First-principles data

Cu3PS4 (Pmn21) by DFT (r2SCAN) → (∂Eg/∂T)_V at room temperature -0.43 meV/K, electron-phonon zero-point renormalization of the band gap (fixed lattice) -110 meV, electron-phonon renormalization of the band gap at room temperature (fixed lattice) -183 meV
tetragonal CdIn2Se4 (I-42m) by DFT (r2SCAN) → (∂Eg/∂T)_V at room temperature -0.49 meV/K, electron-phonon zero-point renormalization of the band gap (fixed lattice) -61 meV, electron-phonon renormalization of the band gap at room temperature (fixed lattice) -176 meV
monoclinic Y2SiO5 (P21/c) by DFT (r2SCAN) → (∂Eg/∂T)_V at room temperature -0.91 meV/K, electron-phonon zero-point renormalization of the band gap (fixed lattice) -672 meV, electron-phonon renormalization of the band gap at room temperature (fixed lattice) -810 meV
InVO4 (Cmcm) by DFT (r2SCAN) → implicit (volume expansion) part of the temperature derivative of the energy gap at room temperature -0.01 meV/K, thermal-expansion term of the zero-point band-gap renormalisation -6 meV, band gap shift at room temperature due to zero-point and thermal lattice expansion -8 meV
tetragonal HfGeO4 (I41/a) by DFT (r2SCAN) → (∂Eg/∂T)_V at room temperature -0.70 meV/K, electron-phonon zero-point renormalization of the band gap (fixed lattice) -580 meV, electron-phonon renormalization of the band gap at room temperature (fixed lattice) -687 meV
β-GaN by DFT (r2SCAN) → (∂Eg/∂T)_V at room temperature -0.31 meV/K, electron-phonon zero-point renormalization of the band gap (fixed lattice) -182 meV, electron-phonon renormalization of the band gap at room temperature (fixed lattice) -235 meV
Sr2Hf3O8 (C2/m) by DFT (r2SCAN) → temperature coefficient of the band gap at room temperature -0.80 meV/K, ΔEg(ZPR) -578 meV, total bandgap shift (zero-point + thermal) at room temperature -706 meV, temperature-induced bandgap shift from 0 K to 300 K -128 meV, orientationally averaged clamped-ion permittivity 3.50
orthorhombic MgSiN2 (Pna21) by DFT (r2SCAN) → (∂Eg/∂T)_V at room temperature -0.47 meV/K, electron-phonon zero-point renormalization of the band gap (fixed lattice) -424 meV, electron-phonon renormalization of the band gap at room temperature (fixed lattice) -492 meV
luzonite-type InGa3P4 by DFT (r2SCAN) → (∂Eg/∂T)_V at room temperature -0.30 meV/K, electron-phonon zero-point renormalization of the band gap (fixed lattice) -59 meV, electron-phonon renormalization of the band gap at room temperature (fixed lattice) -120 meV
orthorhombic CdZn4Se4S (Imm2) by DFT (r2SCAN) → temperature coefficient of the band gap at room temperature -0.45 meV/K, ΔEg(ZPR) -87 meV, total bandgap shift (zero-point + thermal) at room temperature -184 meV, temperature-induced bandgap shift from 0 K to 300 K -97 meV, orientationally averaged clamped-ion permittivity 6.20
orthorhombic Cu2SiS3 (Cmc21) by DFT (r2SCAN) → implicit (volume expansion) part of the temperature derivative of the energy gap at room temperature -0.04 meV/K, thermal-expansion term of the zero-point band-gap renormalisation -9 meV, band gap shift at room temperature due to zero-point and thermal lattice expansion -16 meV
OI-HfO2 by DFT (r2SCAN) → temperature coefficient of the band gap at room temperature -0.74 meV/K, ΔEg(ZPR) -520 meV, total bandgap shift (zero-point + thermal) at room temperature -639 meV, temperature-induced bandgap shift from 0 K to 300 K -119 meV, orientationally averaged clamped-ion permittivity 4.70 [measured: HfO2 (phase not stated): electronic permittivity = 4 (refractive index squared)]